* orthorhombic YMgFe<sub>2</sub> (space group Pmma, no. 51): PET-OMat, harmonic, on a structure that the potential relaxed and DFT didn't lowest Γ-point optical phonon frequency from a machine-learned potential (negative if imaginary) 92 cm⁻¹, maximum phonon frequency at Γ from a machine-learned interatomic potential (no NAC) 262 cm⁻¹, lowest cell-doubling zone-boundary phonon frequency (MLIP, imaginary modes shown as negative) 47 cm⁻¹, MLIP minimum phonon frequency ω<sub>min</sub> (negative if imaginary, otherwise 0) 0 cm⁻¹, phonon ω<sub>max</sub> (MLIP) 281 cm⁻¹, MLIP-predicted mean phonon wavenumber 172 cm⁻¹